* SrRhSi₆ (P4/mmm, No. 123): DFT (r2SCAN) phonon-limited resistivity at 300 K 16 μΩ cm
* TaW2Ru (F-43m): DFT-PBEsol phonon-limited resistivity at 300 K 29 μΩ cm
* TaW₃N₄ (Cmm2, No. 35): DFT-PBEsol phonon-limited resistivity at 300 K 30 μΩ cm
* LaAgIn₃ (I4mm, No. 107): DFT (r2SCAN) phonon-limited resistivity at 300 K 26 μΩ cm